Q: What does HSE06 give for FrICl2 (space group R-3m)?
A: The V/N is 39.0 Å^3/atom.

Q: What does AM05 give for TiNbMoPt (space group F-43m, No. 216) (with the lattice vectors of TiNbMoCo)?
A: The electronic DOS in a window of about ±0.2 eV centered on the Fermi energy is 0.844 states/eV per atom and the mean magnitude of the group velocity on the Fermi surface is 3.693 10⁵ m/s.

Task: estimate the PBEsol result for CuCdScS3 (space group Cm, No. 8).
Answer: Hill-averaged shear modulus G_H 13.40 GPa, polycrystalline Young's modulus (Hill) 37.85 GPa, Voigt-Reuss-Hill Poisson ratio ν_VRH 0.412, polycrystalline P-wave velocity 4.697 km/s and transverse sound velocity v_t of the polycrystalline aggregate 1.817 km/s

Q: What does PET-OMat-S (machine-learned potential) give for Ta3W6NbMo2 (space group Immm, No. 71)?
A: The V/N is 16.7 Å^3/atom.

Q: What does r2SCAN give for TiMo2Ru (space group I4/mmm)?
A: The formation enthalpy is -0.25 eV per atom.

Task: estimate the PBEsol result for LuAuO2 (space group R-3m).
Answer: Hill-averaged shear modulus G_H 31.44 GPa, polycrystalline Young's modulus (Hill) 87.42 GPa, c11 182.9 GPa, c12 68.36 GPa and c13 110.0 GPa

Q: What does r²SCAN+D3(BJ) give for CaC2N2Se2 (space group C2/c, No. 15) (uniaxially strained by +2.4% along [010])?
A: The strain energy is 1.266 meV per atom and the σ (uniaxial, tension positive) is 0.918 GPa.

Task: estimate the PET-OMAD-S (machine-learned potential) result for CdB2GeO6 (space group R-3, No. 148) (remark: without LO-TO splitting).
Answer: highest-frequency Γ mode without LO–TO splitting 1218 cm-1

Q: What does rVV10 give for Sc2N (space group R-3m, No. 166) (remark: without LO-TO splitting)?
A: The highest-frequency Γ mode without LO–TO splitting is 444 cm-1.

Q: What does vdW-DF-cx give for LiYCl4 (space group C2/m, No. 12) (uniaxially strained by +2% along [010]) (remark: without LO-TO splitting)?
A: The highest-frequency Γ mode without LO–TO splitting is 326 cm-1.

Q: What does HSE06 give for BeCd2O3 (space group Imm2, No. 44) (remark: without LO-TO splitting)?
A: The highest-frequency Γ mode without LO–TO splitting is 767 cm-1.

Q: What does PBE0 give for Ga8PAs7 (space group R3m, No. 160) (with the lattice vectors of In8PAs7)?
A: The calculated electronic band gap is 0.40 eV.

Q: What does HSE06 give for Cd4Hg2Se2TeS3 (space group C2, No. 5) (at 4 GPa)?
A: The longest Cd–neighbour distance in the first coordination sphere is 2.741 Å and the volumetric strain is -6.413 %.

Task: estimate the MS1 result for NaAg3HfSe4 (space group P-43m, No. 215).
Answer: calculated electronic band gap 1.43 eV

Task: estimate the HSE06 result for cesium arsenate (Cs3AsO4) (space group P6_3, No. 173) (with the lattice vectors of Tl3AsO4).
Answer: calculated direct band gap 4.078 eV

Task: estimate the rMS-RPBEl result for SrAuCuGe2 (space group I-4m2).
Answer: formation enthalpy -0.46 eV per atom

Q: What does r2SCAN give for BaSrB2S5 (space group P1, No. 1)?
A: The V/N is 26.9 Å^3/atom.

Q: What does SevenNet-0 (machine-learned potential) give for In3GaS4 (space group Cmcm, No. 63) (remark: without LO-TO splitting)?
A: The highest-frequency Γ mode without LO–TO splitting is 326 cm-1.

Q: What does LDA give for TiAs2S6 (space group R3, No. 146) ((0001) biaxial strain, ε = +1.5%)?
A: The strain energy is 2.390 meV per atom and the mean in-plane stress σ_∥ (positive = tensile) is 1.130 GPa.

Task: estimate the LDA result for copper stannate (CuSnO3) (space group Pmma, No. 51) (remark: doubtful: it includes the strain energy of another functional's geometry).
Answer: formation enthalpy -1.36 eV per atom

Task: estimate the r2SCAN result for TaNb5N6 (space group R32).
Answer: formation enthalpy -1.34 eV per atom

Q: What does PBEsol give for Mn5NiSn2N2 (space group I4/mmm) (remark: doubtful: the cell and its end members may not have kept one structure)?
A: The energy of mixing ΔE_mix (reference states: Mn3SnN and Ni3SnN, both in space group Pm-3m) is -8.402 meV per atom.

Task: estimate the r2SCAN result for ScIrRhGa (space group F-43m).
Answer: V/N 14.9 Å^3/atom

Task: estimate the PBEsol result for Sc3FeO (space group Pm-3m, No. 221) ((111) biaxial strain, ε = -1%).
Answer: electronic DOS in a window of about ±0.2 eV centered on the Fermi energy 1.102 states/eV per atom, electron spin polarization in an energy window around E_F 19.34 %, largest atomic spin magnetic moment 2.135 μ_B, strain energy 2.031 meV per atom and mean in-plane stress σ_∥ (positive = tensile) -2.177 GPa

Task: estimate the PBEsol result for SrZnSi (space group P6_3/mmc, No. 194).
Answer: V/N 23.1 Å^3/atom

Task: estimate the GFN1-xTB (tight binding) result for SiSn (space group Fmmm, No. 69) ((010) biaxial strain, ε = +0.8%) (remark: doubtful: it relaxed to a cell whose proportions differ from the given one's by over 8%).
Answer: V/N 28.0 Å^3/atom

Q: What does GFN1-xTB (tight binding) give for SnSi3Ge6 (space group Cm) (at 8 GPa) (remark: without LO-TO splitting)?
A: The highest-frequency Γ mode without LO–TO splitting is 412 cm-1.

Q: What does MS-B86bl give for BaPdGe3 (space group I4mm, No. 107)?
A: The electronic DOS in a window of about ±0.2 eV centered on the Fermi energy is 0.366 states/eV per atom.

Q: What does PBEsol give for SrZnOTe (space group P6_3mc, No. 186) ((10-10) biaxial strain, ε = -0.75%)?
A: The V/N is 22.6 Å^3/atom.

Task: estimate the vdW-DF3-opt2 result for BaCu2Si2N (space group I4/mmm).
Answer: c33 221.9 GPa, c44 40.97 GPa, Voigt-Reuss-Hill Poisson ratio ν_VRH 0.295, polycrystalline P-wave velocity 5.409 km/s, transverse sound velocity v_t of the polycrystalline aggregate 2.914 km/s and Debye temperature (elastic) 380.4 K

Task: estimate the B3PW91 result for MgPbCdZnTe4 (space group P2/m, No. 10).
Answer: calculated direct band gap 1.529 eV

Task: estimate the r2SCAN result for Co2TiSi2 (space group I4/mmm).
Answer: ρ_0λ along c 7.781 10⁻¹⁶ Ω m²